MgAuP (P3m1) by r2SCAN meta-GGA => mean Bader charge (Mg) 1.65 e, mean Bader charge (Au) -0.64 e, mean Bader charge (P) -1.01 e
VCrCoIr (No. 47) by r2SCAN meta-GGA => plasma frequency 4.08 eV, rms Fermi velocity 3.57 ×10⁵ m/s, resistivity times mean free path 11.2 ×10⁻¹⁶ Ω m², lowest plasma frequency 2.84 eV, highest plasma frequency 5.00 eV, resistivity times mean free path along best axis 7.90 ×10⁻¹⁶ Ω m²